crystal, case, theory, remark, molecular ΔE_ads (negative for binding) [eV]
"amorphous MoO3 with 4.1 OH per nm² (a model of molybdenum's native oxide), carrying the product of O-H* + Ru(EtCp)(dmpd) → O-Ru(EtCp)* + Hdmpd", "H2 adsorbed, 1.46 nm² cell", r2SCAN+rVV10, not checked against measurements; one patch of a glass that a learned potential made; the precursor's own reaction is doubtful, -0.08
"amorphous WO3 with 4.1 OH per nm² (a model of tungsten's native oxide), carrying the product of MoF6 → MoF5* + F*", "H2 adsorbed, 1.46 nm² cell", optB88-vdW//r2SCAN+rVV10, not checked against measurements; one patch of a glass that a learned potential made; the precursor's own reaction is doubtful, -0.14
pristine W(110), "bis(ethylbenzene)molybdenum adsorbed on a full inhibitor layer of aniline (bound by aniline → C6H6N* + ½ H2; 2.7 per nm²), 1.48 nm² cell", rev-vdW-DF2//r2SCAN+rVV10, not checked against measurements; a structure isn't fully relaxed, -0.85
Cl-covered Si0.5Ge0.5(100)-(2×1) in which both atoms of every dimer carry one Cl each, "SiCl4 adsorbed, 1.22 nm² cell", rev-vdW-DF2//r2SCAN+rVV10, not checked against measurements; one random arrangement of the alloy, -0.26
a-HfO2 with a surface OH coverage of 6.7 per nm², "GaCl3 adsorbed on a full inhibitor layer of aniline (bound by aniline + OH* → C6H6N* + H2O; 4.2 per nm²), 1.19 nm² cell", HSE06-D3(BJ)//r2SCAN+rVV10, not checked against measurements; one patch of a glass that a learned potential made, -1.14
pristine Ru(0001), "TiI4 adsorbed on a full inhibitor layer of butanethiol (bound by BuSH → C4H9S* + ½ H2; 5.7 per nm²), 1.57 nm² cell", r2SCAN+rVV10, not checked against measurements, -0.83
pristine Cu(111), "dimethylbis(methylcyclopentadienyl)hafnium adsorbed, 1.48 nm² cell", optB88-vdW//r2SCAN+rVV10, not checked against measurements, -1.02
amorphous Al2O3 with 7.2 OH per nm², "H2 adsorbed on a full inhibitor layer of (dimethylamino)dimethyl(octyl)silane (bound by SiMe2(nOct)(NMe2) + H* → SiC10H23* + C2H7N; 2.7 per nm²), 1.11 nm² cell", ωB97M-V//r2SCAN+rVV10, r2SCAN+rVV10 missed its lab check on layers' densities and losses; includes a surface proton's move; one patch of a glass that a learned potential made; the slab has a lower form, -0.21